Calculated properties

compound; system; theory; remark; solution energy with α-cristobalite consumed and monoclinic HfO2 released [eV per Si]; change in vacuum-level offset upon doping (face nearer the dopants minus far face) [eV]
freestanding (100)-oriented HfO2 thin film 6 cation layers thick, cut from the ferroelectric orthorhombic Pca2_1 phase; polar axis c, 1×2 cell, bare, doped with 1 Si for Hf per 51 Å² cell, dopants in the second cation layer; r²SCAN+rVV10; "not checked against measurements; the doped film is only metastable"; 0.333; -0.20